DFT results

Sc3AsSe6 (C2) was studied in r2SCAN+rVV10, where its volume equals 24.5 Å³/atom.
Pa3N4 (I-43d) was studied in r2SCAN, where its volume equals 13.7 Å³/atom.